When Hf2TiSnC2 in P63/mmc is calculated with r2SCAN, with independent particles, the film's extinction coefficient k at 248 nm is 2.44 and the film's refractive index n at 248 nm is 2.33.